According to WC, Y3Ni4As4 (space group Immm) (remark: doubtful: it includes the strain energy of another functional's geometry) has a formation energy of -0.97 eV/atom. At the r²SCAN level, SnPb3Se3Te (space group Amm2, orthorhombic) shows a formation energy of -0.56 eV/atom. According to PBEsol, NiCo3Fe3Mn (space group P4mm, tetragonal) has a formation energy of 0.01 eV/atom. According to HSE06, Na3Eu3Sb2Bi (space group P-62m) has a formation energy of -0.93 eV/atom. At the LDA level, CoLiCs2C6N6 (space group Fm-3m, cubic) (remark: doubtful: it includes the strain energy of another functional's geometry) shows a formation energy of -0.21 eV/atom. According to LDA, Li4Zn3 (space group I4/mmm) (remark: doubtful: it includes the strain energy of another functional's geometry) has a formation energy of -0.07 eV/atom. According to HSE06, SnSi5N8 (space group F-43m) has a formation energy of -0.75 eV/atom. At the HSE06 level, Al4NiPt4Ru (space group Amm2, orthorhombic) shows a formation energy of -0.75 eV/atom. At the PET-OMAD-S (machine-learned potential) level, Mo5Ti3 (space group Imm2, orthorhombic) shows a formation energy of -0.11 eV/atom. At the PBEsol level, In3Cd2ZnV (space group C2/m, monoclinic) shows a formation energy of 0.12 eV/atom. According to optB88-vdW, Zn2AgPt3 (space group P4/mmm, tetragonal) (remark: doubtful: it includes the strain energy of another functional's geometry) has a formation energy of -0.42 eV/atom. At the TM level, SnAg3Pt12 (space group P4/mmm, tetragonal) (remark: doubtful: it includes the strain energy of another functional's geometry) shows a formation energy of -0.09 eV/atom.